| compound | system | theory | bond length between Zr and the ligand O atom [angstrom] | Zr–O_OH distance [angstrom] | r_min(Zr–O_water) [angstrom] | longest Zr–OH2 bond length [angstrom] |
|---|---|---|---|---|---|---|
| [Zr(H3SiO4)(OH)2(H2O)3]⁺(aq) | distorted octahedral, singlet, ligand bound by 1 O, protonated at O ×3; ligand, in any protonation state: silicate | B3LYP-D4/C-PCM with no outer waters | 2.016 | 1.971 | 2.285 | 2.310 |